{"compound": "Al₅As₂InP₄", "space_group": "Pm", "system": "neutral vacant P site (VP) (site 3 of 4), supercell size: 24 atoms, reference: pure elements", "method": "HSE06", "remark": "doubtful: it includes the strain energy of another functional's geometry", "formation enthalpy [eV]": 3.2}
{"compound": "Ge₂N₈Si₃Zr", "space_group": "Imm2", "system": "neutral Zr on the Ge site (ZrGe), supercell size: 28 atoms, reference: pure elements", "method": "optPBE-vdW", "remark": "doubtful: it includes the strain energy of another functional's geometry", "formation enthalpy [eV]": -2.1}
{"compound": "Al₆As₇Ga", "space_group": "I4̄m2", "system": "neutral vacant As site (VAs) (site 2 of 4), supercell size: 28 atoms, reference: pure elements", "method": "LDA", "remark": "doubtful: it includes the strain energy of another functional's geometry", "formation enthalpy [eV]": 3.9}
{"compound": "ScPdCu", "space_group": "Cmcm", "system": "neutral Pd-on-Cu antisite, 36-atom cell, from the pure elements", "method": "PBEsol", "formation enthalpy [eV]": -0.7}
{"compound": "NbS₂Se₂W", "space_group": "Cm", "system": "neutral vacant S site (VS) (site 4 of 4), supercell size: 24 atoms, reference: pure elements", "method": "rVV10", "formation enthalpy [eV]": 3.6}
{"compound": "NaAuS", "space_group": "P63/mmc", "system": "neutral S vacancy, 24-atom cell, from the pure elements", "method": "LDA", "remark": "doubtful: it includes the strain energy of another functional's geometry", "formation enthalpy [eV]": 2.6}
{"compound": "Cd₃S₄Zn", "space_group": "P3m1", "system": "neutral vacant S site (VS) (site 2 of 8), supercell size: 48 atoms, reference: pure elements", "method": "MACE-MPA-0 (machine-learned potential)", "formation enthalpy [eV]": 2.5}
{"compound": "Pb₄S₃Se", "space_group": "Cmmm", "system": "neutral O at an interstitial site (Oᵢ), supercell size: 32 atoms, reference: pure elements", "method": "r2SCAN", "formation enthalpy [eV]": -0.3}
{"compound": "AsIn₂P", "space_group": "Pmm2", "system": "neutral vacant In site (VIn) (site 2 of 5), supercell size: 32 atoms, reference: pure elements", "method": "optB88-vdW", "remark": "doubtful: it includes the strain energy of another functional's geometry", "formation enthalpy [eV]": 3.6}
{"compound": "Co₃PtSc₂", "space_group": "R3̄m", "system": "neutral O at an interstitial site (Oᵢ), supercell size: 24 atoms, reference: pure elements", "method": "PBEsol", "formation enthalpy [eV]": -2.3}
{"compound": "Ba₂O₆PbSc", "space_group": "Fm3̄m", "system": "neutral H at an interstitial site (Hᵢ), supercell size: 40 atoms, reference: pure elements", "method": "PET-OMAD-S (machine-learned potential)", "formation enthalpy [eV]": -2.3}
{"compound": "Ge₇Se₇SnTe", "space_group": "Pm", "system": "neutral Cu at an interstitial site (Cuᵢ), supercell size: 32 atoms, reference: pure elements", "method": "r2SCAN+rVV10", "formation enthalpy [eV]": 1.1}
{"compound": "Sc2Ti2BiSb", "space_group": "I4mm", "system": "neutral Sc-on-Bi antisite, 30-atom cell, from the pure elements", "method": "r2SCAN+rVV10", "remark": "doubtful: it includes the strain energy of another functional's geometry", "formation enthalpy [eV]": 3.1}
{"compound": "Co₂FeHf₃", "space_group": "P3̄m1", "system": "neutral vacant Fe site (VFe), supercell size: 36 atoms, reference: pure elements", "method": "MACE-MPA-0 (machine-learned potential)", "formation enthalpy [eV]": 1.1}
{"compound": "Ge₅Si₇", "space_group": "P2", "system": "neutral vacant Ge site (VGe) (site 3 of 3), Ge-rich environment, 48 atoms per supercell", "method": "MACE-MPA-0 (machine-learned potential)", "formation enthalpy [eV]": 2.4}
{"compound": "Ge₂O₇ScY", "space_group": "C2", "system": "neutral vacant O site (VO) (site 3 of 4), supercell size: 33 atoms, reference: pure elements", "method": "PBEsol", "formation enthalpy [eV]": 3.7}
{"compound": "InLaSr", "space_group": "P6₃/mmc", "system": "neutral La on the In site (LaIn), supercell size: 36 atoms, reference: pure elements", "method": "r2SCAN", "formation enthalpy [eV]": 3.1}
{"compound": "MnCl4", "space_group": "P2/c", "system": "neutral Cl interstitial, 30-atom cell, Cl-rich", "method": "r2SCAN+rVV10", "formation enthalpy [eV]": 0.6}
{"compound": "Cd₃S₂Te", "space_group": "P3m1", "system": "neutral Cd on the Te site (CdTe), supercell size: 24 atoms, reference: pure elements", "method": "mBEEF", "remark": "doubtful: it includes the strain energy of another functional's geometry", "formation enthalpy [eV]": 2.8}
{"compound": "CuIn", "space_group": "P6₃/mmc", "system": "neutral Cu on the In site (CuIn), Cu-rich environment, 24 atoms per supercell", "method": "r2SCAN", "remark": "doubtful", "formation enthalpy [eV]": 0.5}
{"compound": "SnTi₂Zn", "space_group": "P4/mmm", "system": "neutral vacant Zn site (VZn), supercell size: 32 atoms, reference: pure elements", "method": "r2SCAN", "formation enthalpy [eV]": 1.9}
{"compound": "Nb₂PtTi", "space_group": "P4₂/mmc", "system": "neutral Nb on the Ti site (NbTi), supercell size: 32 atoms, reference: pure elements", "method": "r2SCAN", "formation enthalpy [eV]": 0.4}
{"compound": "K₄NbO₁₂Ta₃", "space_group": "Im3̄m", "system": "neutral Nb on the Ta site (NbTa), supercell size: 40 atoms, reference: pure elements", "method": "MACE-MPA-0 (machine-learned potential)", "formation enthalpy [eV]": 1.1}
{"compound": "Al₅LaRh", "space_group": "P4/mmm", "system": "neutral La on the Rh site (LaRh), supercell size: 28 atoms, reference: pure elements", "method": "PBEsol", "remark": "doubtful: a label or description may not fit the structure that was computed", "formation enthalpy [eV]": 3.7}
{"compound": "Ag₂PdPt₅", "space_group": "C2/m", "system": "neutral Pd on the Ag site (PdAg), supercell size: 32 atoms, reference: pure elements", "method": "PBEsol", "formation enthalpy [eV]": -0.1}
{"compound": "Mo₃NbW₂", "space_group": "Cmmm", "system": "neutral vacant W site (VW), supercell size: 36 atoms, reference: pure elements", "method": "MACE-MPA-0 (machine-learned potential)", "formation enthalpy [eV]": 3.5}
{"compound": "Pd₂SbZr", "space_group": "P6₃/mmc", "system": "neutral vacant Pd site (VPd), supercell size: 32 atoms, reference: pure elements", "method": "HSE06", "remark": "doubtful: it includes the strain energy of another functional's geometry", "formation enthalpy [eV]": 1.4}
{"compound": "BaFeRhP2", "space_group": "I-4m2", "system": "neutral Ba vacancy, 25-atom cell, from the pure elements", "method": "r2SCAN+rVV10", "remark": "doubtful: it includes the strain energy of another functional's geometry", "formation enthalpy [eV]": 3.0}
{"compound": "Sc3Se", "space_group": "P1", "system": "neutral Sc vacancy (14-fold site), 32-atom cell, Sc-rich", "method": "PET-OMat-S (machine-learned potential)", "formation enthalpy [eV]": 1.7}
{"compound": "InPd₂RhSc₄", "space_group": "R3̄m", "system": "neutral In on the Pd site (InPd), supercell size: 32 atoms, reference: pure elements", "method": "r2SCAN", "formation enthalpy [eV]": 1.0}
{"compound": "Mg₃Pb₄Se₇", "space_group": "C2/m", "system": "neutral H at an interstitial site (Hᵢ), supercell size: 42 atoms, reference: pure elements", "method": "r2SCAN+SOC", "remark": "doubtful: it includes the strain energy of another functional's geometry", "formation enthalpy [eV]": 1.7}
{"compound": "Pt₉V₂Zn", "space_group": "P4/mmm", "system": "neutral vacant Zn site (Va_Zn), supercell size: 48 atoms, reference: pure elements", "method": "r2SCAN+D3(BJ)-ATM", "remark": "doubtful: it includes the strain energy of another functional's geometry", "formation enthalpy [eV]": 2.2}